Simulation summary

In experiments on Bi2WO6 (Pca21), the density is 9.5 g/cm³. BWO [C2/m] was studied in DFT-PBEsol, where its unit-cell edge length a equals 16.18 Å, its unit-cell edge length b equals 3.808 Å, its c-axis lattice parameter equals 8.214 Å, its D_calc equals 9.356 g cm⁻³, its average nearest-neighbor distance ⟨dNN⟩ equals 2.058 Å and its β angle of the conventional unit cell equals 101.8 deg.
Within DFT-r2SCAN, a P_As center (site 4 of 8) in In5Ga3As8 [Pm] (on 1 of 16 sublattice sites) is found to have a unit-cell edge length a of 7.280 Å, a unit-cell edge length b of 4.188 Å, a c-axis lattice parameter of 13.89 Å, an average bond length at the dopant site (4 nearest neighbors) of 2.546 Å and an atomic volume change ΔΩ/Ω0 of -0.654 %.
Within r²SCAN+D3(BJ), HfTa2Pt2S10 [P-1] is found to have a unit-cell edge length a of 3.479 Å, a unit-cell edge length b of 6.761 Å and a c-axis lattice parameter of 13.27 Å.
A Pb_In center (site 1 of 2) in indium(III) antimonide-IV [Cmcm] (on 1 of 12 sublattice sites) was studied in DFT-PBEsol, where its unit-cell edge length a equals 6.053 Å, its unit-cell edge length b equals 6.170 Å, its c-axis lattice parameter equals 17.67 Å, its average bond length at the dopant site (8 nearest neighbors) equals 3.262 Å and its atomic volume change ΔΩ/Ω0 equals 0.950 %.
A vanadium dopant on a Si site in AgCuCdSiTe4 [I-4] (on 1 of 5 sublattice sites) was studied in DFT-r2SCAN, where its unit-cell edge length a equals 6.259 Å, its c-axis lattice parameter equals 12.16 Å, its average bond length at the dopant site (4 nearest neighbors) equals 2.593 Å and its atomic volume change ΔΩ/Ω0 equals 0.282 %.
Within DFT-r2SCAN, a Zn_Ti center in rutile titania [P4_2/mnm] (on 1 of 8 sublattice sites) is found to have a unit-cell edge length a of 4.614 Å, a c-axis lattice parameter of 2.964 Å, an average bond length at the dopant site (6 nearest neighbors) of 2.039 Å and an atomic volume change ΔΩ/Ω0 of 1.100 %.
A Pb_W center in MnP-type tungsten phosphide [Pnma] (on 1 of 16 sublattice sites) was studied in DFT-r2SCAN, where its unit-cell edge length a equals 5.832 Å, its unit-cell edge length b equals 3.302 Å, its c-axis lattice parameter equals 6.237 Å, its average bond length at the dopant site (6 nearest neighbors) equals 2.699 Å and its atomic volume change ΔΩ/Ω0 equals 3.271 %.
Within DFT-PBEsol, Mn substituting for Mg in MgSc3S [Pm-3m] (1 in 8) is found to have a unit-cell edge length a of 4.807 Å, an average bond length at the dopant site (12 nearest neighbors) of 3.274 Å and an atomic volume change ΔΩ/Ω0 of -1.222 %.
Within DFT-r2SCAN, a P_Sb center (site 1 of 3) in Ga2AlSb3 [Cc] (5.56% P-doped) is found to have a unit-cell edge length a of 7.486 Å, a unit-cell edge length b of 12.97 Å, a c-axis lattice parameter of 7.474 Å, an average bond length at the dopant site (4 nearest neighbors) of 2.436 Å and an atomic volume change ΔΩ/Ω0 of -1.947 %.
Within DFT-r2SCAN, a Ga_Ge center (site 1 of 3) in Ti5Pt3Ni2Ge5 [C2] (on 1 of 10 sublattice sites) is found to have a unit-cell edge length a of 12.99 Å, a unit-cell edge length b of 5.830 Å, a c-axis lattice parameter of 9.188 Å, an average bond length at the dopant site (10 nearest neighbors) of 2.749 Å and an atomic volume change ΔΩ/Ω0 of 0.208 %.
Mo substituting for W in WAl5 [P6322] (1 in 6) was studied in DFT-r2SCAN, where its unit-cell edge length a equals 4.871 Å, its c-axis lattice parameter equals 8.826 Å, its average bond length at the dopant site (12 nearest neighbors) equals 2.773 Å and its atomic volume change ΔΩ/Ω0 equals 0.025 %.
SrNi2Ga2 [Fddd] was studied in DFT-r2SCAN, where its unit-cell edge length a equals 5.774 Å, its unit-cell edge length b equals 10.39 Å, its c-axis lattice parameter equals 12.42 Å, its D_calc equals 6.137 g cm⁻³, its average nearest-neighbor distance ⟨dNN⟩ equals 2.522 Å and its minimum interatomic distance equals 2.353 Å.
BiTeO4 [P1] was studied in DFT-r2SCAN, where its unit-cell edge length a equals 5.607 Å, its unit-cell edge length b equals 7.007 Å and its c-axis lattice parameter equals 9.989 Å.
A Cu_Mo center in rhombohedral molybdenum diboride (on 1 of 8 sublattice sites) was studied in DFT-r2SCAN, where its unit-cell edge length a equals 3.003 Å, its c-axis lattice parameter equals 20.97 Å, its average bond length at the dopant site (10 nearest neighbors) equals 2.391 Å and its atomic volume change ΔΩ/Ω0 equals -0.218 %.
In5GaP4As2 [P3m1] was studied in DFT-r2SCAN, where its unit-cell edge length a equals 4.161 Å and its c-axis lattice parameter equals 20.56 Å.
A Sb_Ti center in Hf2TiO6 [P4_2/mnm] (on 1 of 4 sublattice sites) was studied in DFT-r2SCAN, where its unit-cell edge length a equals 4.775 Å, its c-axis lattice parameter equals 9.489 Å, its average bond length at the dopant site (6 nearest neighbors) equals 2.063 Å and its atomic volume change ΔΩ/Ω0 equals 1.746 %.